Calculated properties

## Pb₄GeS₅ in P1, triclinic
HSE06 results
total magnetic moment per atom: 0.00 μ_B/atom

## LaNi in Cmcm
PBEsol results
logarithmic average phonon frequency ω_log: 8.5 meV
λ_L (clean limit): 54 nm
superconducting coherence length in the clean limit: 287 nm
superconducting gap variation over the Fermi surface: 32 %
electron–phonon coupling constant times mean square phonon energy: 62 meV²